{"formula": "bare (0001)-oriented ruthenium surface", "case": "surface Ru atom (bonded to H and 9 Ru; level with the adsorbate-free surface's top heavy atom) beside the adsorbed product of the step SiMe3* → SiMe2* + Me* (earlier: SiMe3(NMe2) dissociates at its bond to NMe2), 0.99 nm⁻² coverage", "xc": "r²SCAN on r²SCAN+rVV10 geometries", "remark": "the product may have lower forms", "Bader effective charge of ruthenium in the ground state [e]": -0.01, "final-state partial charge on Ru from Bader analysis, including the charge of the core hole [e]": -0.28}
{"formula": "RuAl(110) (clean surface)", "case": "surface Ru atom (bonded to 6 Al and 4 Ru, and to 2 Cl of the adsorbate; 0.1 Å above the adsorbate-free surface's top heavy atom) beside reacted Si2Cl6 (split into Cl3Si2 (on Ru) and 3 × Cl (on Al and Ru)), 1.00 nm⁻² coverage", "xc": "r²SCAN on r²SCAN+rVV10 geometries", "remark": "other products may be lower", "Bader effective charge of ruthenium in the ground state [e]": -1.23, "final-state partial charge on Ru from Bader analysis, including the charge of the core hole [e]": -1.14}